Computed values

a-In-Ga-O (cation ratio In:Ga = 1:1), In atom (with a share of the trapped electrons; neighbours O at 2.17, 2.18, 2.18 and 2.24 Å; nearest metal Ga at 3.09 Å; 1.96 Å from the defect) at an O vacancy (charge 0; the missing O was bonded to 3 In and 1 Ga; nearest metals Ga at 1.5 Å, In at 2.0 Å, In at 2.4 Å, In at 2.5 Å and Ga at 3.5 Å) | r²SCAN (remark: a learned potential made the glass) | gain of s electrons in the atom's sphere (relative to the same atom without the defect) 0.10